r²SCAN+rVV10 gives C9H8MnO8 (P-1) a nearest-neighbour H–O distance of 0.99 Å, a nearest-neighbour H–C distance of 1.08 Å, a nearest-neighbour C–O distance of 1.24 Å, a distance between nearest carbon atoms of 1.38 Å and a nearest-neighbour Mn–O distance of 2.08 Å. r²SCAN+rVV10 predicts that Na5P3O10·6H2O (P-1) has an energy separation ΔE to the next valence band of 0.00 eV. hybrid DFT (HSE06) predicts that SrEu(CN2)Br2 (Cm) has a theoretical minimum direct band gap of 3.27 eV. DFT (r2SCAN) gives HfNiAu (Cmcm) an absorption cross section per particle volume (C_abs/V) for a small sphere immersed in water, 400 to 700 nm of 7.9 μm²/μm³ and an absorption cross section per particle volume (C_abs/V) for a small sphere immersed in water, 700 to 1350 nm of 5.8 μm²/μm³.